Computed values

4H-SiC in P63mc, Si on C's site next to Ti on Si's site, 4H polytype, charge +3, Cs symmetry, local vibrational mode: the 6th highest of 6, mostly of atoms other than the defect's Si, in a phonon gap
functional: DFT-r2SCAN
remark: the ground state's spin is unsure
kinetic energy fraction of the mode localized on a C neighbor at 1.93 Å from the defect Si: 0.27
kinetic energy fraction of the mode localized on a C neighbor at 1.87 Å from the defect Si: 0.15
kinetic energy fraction of the mode localized on a C neighbor at 1.88 Å from the defect Si: 0.10
kinetic energy fraction of the mode localized on a C atom near the defect: 0.03
fraction of the mode's kinetic energy on one Si atom 2.44 Å from the defect Si atom: 0.02
fraction of the mode's kinetic energy on one Si atom 2.40 Å from the defect Si atom: 0.02

Si–H bond oxidation in SiH$_3$-H by aqueous H$_2$SO$_5$, extra explicit H2O: 3, etchant: 1 M and preassociated, oxidation: single-step
functional: PBE0-D3(BJ)/SMD//B3LYP-D4
remark: this method missed its lab check; the change with temperature is unreliable; B3LYP-D4 and ωB97M-V disagree, so the saddle may be misplaced
per-bond log10 TST rate (rate in s⁻¹) for 1 M preassociated etchant at T = 80 °C: -6.3
per-bond log10 TST rate (rate in s⁻¹) for 1 M preassociated etchant at T = 130 °C: -4.7

gaseous CuCp(CO), name: carbonyl(cyclopentadienyl)copper
functional: binary-encounter-Bethe (BEB) theory on G0W0 levels//ωB97X-D3(BJ)
remark: not checked against measurements
rate coefficient for ionization by electron impact (Maxwell–Boltzmann distribution, k_BT_e = 2 eV): 7.6e-16 m³/s
rate coefficient for ionization by electron impact (Maxwell–Boltzmann distribution, k_BT_e = 3 eV): 4.7e-15 m³/s
rate coefficient for ionization by electron impact (Maxwell–Boltzmann distribution, k_BT_e = 5 eV): 2.6e-14 m³/s
rate coefficient for ionization by electron impact (Maxwell–Boltzmann distribution, k_BT_e = 10 eV): 1.2e-13 m³/s

otherwise hydrogen-terminated Ge(110) surface, reaction CH3* + H* → CH4(g) (recombinative desorption) at two top atoms that face each other across a trough (Ge-CH3 and Sn-H), 1.36 nm² surface cell
functional: transition-state theory on HSE06-D3(BJ)//r2SCAN+rVV10 with a ωB97M-V cluster correction
remark: r2SCAN+rVV10 missed its lab check on barriers
log₁₀ of the first-order rate constant for crossing the barrier from the start of the path, in s⁻¹, at 300 °C: -9.0
log₁₀ of the first-order rate constant for crossing the barrier from the start of the path, in s⁻¹, at 400 °C: -5.7
log₁₀ of the first-order rate constant for crossing the barrier from the start of the path, in s⁻¹, at 500 °C: -3.3

wurtzite CdSe in P6$_3$mc, Nb replacing Cd
functional: DD-RSH-CAM
remark: spin-orbit coupling matters here, and is left out; less sure for a partly filled d or f shell
(2+/3+) level relative to the valence band maximum: 0.35 eV
(2+/3+) level's depth below the conduction band minimum: 1.75 eV
(+/2+) level relative to the valence band maximum: 0.72 eV
(+/2+) level's depth below the conduction band minimum: 1.38 eV

CoCl2(10-14) with one added CoCl2 unit, reaction Co* + 2 Cl* + 2 NH3(g) → CoCl2(NH3)2(g) at the added Co atom (originally bonded to 4 Cl), 1.49 nm² cell
functional: RPBE//r2SCAN+rVV10
remark: not checked against measurements; another spin state is close in energy; its electronic state is in doubt
overall reaction energy, normalised to the number of atoms removed: -1.27 eV

unmodified AlN (10$\bar{1}$0) surface, ordered monolayer of the phosphonic acid C10H6F17O3P (R-PO(OH)2 → RPO3H* + H*, R = 1H,1H,2H,2H-perfluorodecyl, H* on a surface anion), packing density 2.59 molecules/nm², 2 per supercell
functional: rev-vdW-DF2
remark: not checked against measurements; protons moved, so the layer isn't quite the equation's product
reaction energy per molecule relative to the uncoated surface and gas-phase molecules (negative = favorable): -6.99 eV
reaction energy per unit area relative to the uncoated surface and gas-phase molecules (negative = favorable): -18.1 eV/nm²

hexagonal NbSi$_2$ in P6$_2$22, C40, tension ∥ [2$\bar{1}$$\bar{1}$0], all other σ$_{ij}$ = 0
functional: DFT-r2SCAN
stored elastic energy at 15% elongation: 237.4 meV/atom
stored elastic energy at 17.5% elongation: 300.1 meV/atom
stored elastic energy at 20% elongation: 363.1 meV/atom
stored elastic energy at 22.5% elongation: 424.3 meV/atom

one Cd adatom on defective free-standing monolayer 1T-PtSe$_2$ (one Pt vacancy), adatom arriving from the upper side, at its relaxed position
functional: r2SCAN+rVV10
Cd Bader charge: 0.37 e
site-projected moment of Cd (Hirshfeld scheme): 0.00 μ_B
total spin moment of the cell: 0.0 μ_B
shortest Cd-Se distance: 2.89 Å

antipolar Pbca Hf$_{0.5}$Zr$_{0.5}$O$_2$ (100) slab in vacuum (6 cation layers), 10.0 × 5.2 × 5.1 Å cell setting, Hf/Zr ordered in alternate layers, 1 O removed per 27 Å² of each surface and 2 Cl added per atom removed
functional: r2SCAN+rVV10
remark: not checked against measurements; the k-mesh can miss a band edge
E$_{vac}$ − E$_{VBM}$ averaged over both surfaces: 7.76 eV
electron affinity referenced to the mean vacuum level of the two surfaces: 4.41 eV
calculated bandgap (counting any surface states): 3.4 eV

CH2CHNH2 adsorbed on Al-terminated NiAl(100)
functional: optB88-vdW//rev-vdW-DF2
remark: the same calculation in rev-vdW-DF2 missed its lab check
ΔE$_{ads}$ (negative for stable adsorption): -2.64 eV
formation energy (gas-phase references: CH$_4$, NH$_3$, H$_2$): 0.12 eV

[La(SO$_4$)$_2$(H$_2$O)$_7$]⁻ anion in water, capped square antiprismatic, singlet, ligand bound by 2 sulfuryl O; ligand, in any protonation state: sulfate
functional: ωB97M-V/SMD//B3LYP-D4 with 12 explicit outer waters
total intrinsic atomic orbital (IAO) charge on the outer waters: -0.16 e

a-In-Ga-O (cation ratio In:Ga = 1:5), Ga atom (bonded to 5 O at 1.86 to 2.21 Å), quenched structure 8, no defects
functional: r2SCAN with semicore states
remark: such values missed their lab check; a learned potential made the glass
⁷¹Ga quadrupolar coupling constant C_Q: -26.6 MHz

Mo(NH$_2$)Br$_4$* + H* → Mo(NH$_2$)Br$_3$* + HBr* on the Mo/N-terminated β-Mo$_2$N(001) surface
functional: harmonic transition-state theory on RPBE//rev-vdW-DF2
remark: the path's real top is probably higher; only an estimate, as no saddle converged
log10 of the forward rate constant in s⁻¹ at 200 °C, per site at unit coverages: -13.3
log10 of the forward rate constant in s⁻¹ at 300 °C, per site at unit coverages: -8.5
log10 of the forward rate constant in s⁻¹ at 400 °C, per site at unit coverages: -5.1
base-10 logarithm of the per-site reverse rate constant in s⁻¹ at 300 °C and unit coverages: 2.0

O diffusing outward at the Si-terminated (111) surface of TiSi$_2$ in the C54 structure, axes a < b < c, the most weakly bound atom of an adsorbed layer of 4.4 O atoms/nm² (3 per cell), with the others left on the surface, from its most stable site 2.15 to 4.3 Å deep to that up to 2.15 Å deep
functional: r2SCAN+rVV10 on rescaled rev-vdW-DF2 geometries
remark: not checked against measurements; the clean surface is partly reconstructed; not the effective barrier, as the route passes a lower minimum that would trap the atom
energy of the saddle point relative to the starting site, without zero-point energy: 0.54 eV

monoclinic ZrO2 in P21/c, Mo on Zr's site, charge 0, spin 1, about C1 symmetry, nucleus: Zr with 7 O at 2.05 to 2.28 Å, 3.43 Å from the atom with the most spin
functional: r2SCAN on HSE06 geometries
spin density integrated over the atom's Voronoi cell: 0.007 electrons

atomic Ni adsorbed on Ni-terminated δ-Ni2Si(100) (axes b < a < c) precovered with 5.7 CO per nm², surface cell area 1.05 nm²
functional: rev-vdW-DF2
q$_{ads}$ (Bader): 0.05 e
adsorption-induced work function change: 0.06 eV
largest harmonic frequency of the adsorbed species: 252 cm⁻¹

amorphous 1:3:2 indium-gallium-zinc oxide, Zn atom (bonded to 4 O; 2.92 Å from the defect) at an O vacancy holding one H (charge -1; as H on metal; the missing O was bonded to 2 Ga and 1 Zn; nearest metals Ga at 1.5 Å, Ga at 1.7 Å, Zn at 2.3 Å, Ga at 3.2 Å and Ga at 3.3 Å)
functional: DFT-r2SCAN
remark: such values missed their lab check; a learned potential made the glass; metals trap two of the electrons, and in HSE06 such forms are almost never as stable as charge +1
⁶⁷Zn quadrupolar coupling constant C_Q: 22.7 MHz
η (EFG): 0.39

orthorhombic HfO$_2$ in Pca2$_1$, complex of Mg replacing Hf and Zr replacing Hf, most favourable atomic arrangement for each defect charge
functional: DFT-r2SCAN
remark: not checked against measurements
minimum eigenvalue of the elastic dipole tensor P(q = -2), electron chemical potential at the VBM (positive for a defect that expands the host): 0.3 eV
elastic dipole tensor, middle principal component, q = -2, E$_F$ at VBM, positive if the defect expands the lattice: 5.6 eV
P$_{max}$(q = -2, E$_F$ = E$_{VBM}$), largest eigenvalue of the elastic dipole tensor (positive = expansion): 7.6 eV

amorphous-phase Ga$_2$O$_3$, O atom (of those within 4 Å) whose 1s level changes most at an O vacancy holding two H (charge 0)
functional: HSE06 on r2SCAN geometries
remark: such values missed their lab check; a learned potential made the glass
¹⁷O C_Q magnitude (mean of 8 sites): 5.86 MHz
¹⁷O NMR quadrupolar coupling magnitude abs(C_Q), lowest of 8 sites: 4.70 MHz
maximum magnitude of the ¹⁷O quadrupolar coupling constant C_Q over 8 sites: 6.78 MHz
standard deviation (1σ) of the magnitude of the ¹⁷O quadrupolar coupling constant C_Q over 8 sites: 0.69 MHz

clean Ru(0001) surface, band of the Ru-C stretch of C bonded to Ni, O and Ru (mixed with the motion of the slab's own bonds; skeletal bend at Ni bonded to three C and three Ru; 2 modes per cell) at the reacting site after the step Ni(CO)4 → Ni(CO)3* + CO*, cell area 1.0 nm²
functional: r2SCAN+rVV10
remark: the product may have lower forms
avg. bond length (stretching bonds): 1.927 Å
Cartesian interatomic force constant along the bond: 8.9 eV/Å²
relative weight of the specified vibration in the band: 47 %

HF-induced splitting of GeH$_2$(SiH$_3$)-OH (SiGe model cluster) at its Ge–O bond under aqueous conditions, 3 additional explicit water molecules, 1 M etchant, associative mechanism
functional: LC-ωPBE-D3(BJ)/SMD//B3LYP-D4
remark: this method missed its lab check; the change with temperature is unreliable
base-10 logarithm of the per-bond Eyring rate in s⁻¹ at 80 °C and an etchant concentration of 1 mol L⁻¹: 2.6

initial complex of GaF$_3$ with SiH(CH$_3$)$_3$ on the gas-phase ligand-exchange pathway to GaHF$_2$ + SiF(CH$_3$)$_3$, calculated as a singlet
functional: ωB97X-D3(BJ)
separation of the silicon and fluorine atoms between which the reaction forms a bond: 3.24 Å
Mayer bond index of the Si-F bond that the reaction creates: 0.02

HfO$_2$ (polar orthorhombic Pca2₁) doped with Al on 12.5% of the cation sublattice and charge-balanced by vacancies on 3.12% of O sites, coherent with the (001) plane of the polar phase at +2% biaxial strain, in its own most stable orientation, one SQS supercell (Hf$_{28}$Al$_4$O$_{62}$)
functional: DFT-PBEsol
remark: not checked against measurements; a more distorted form of the stress-free polar phase is lower; the best-oriented polar phase is strongly distorted
relative energy with respect to the ferroelectric Pca2_1 film: -17.5 meV per formula unit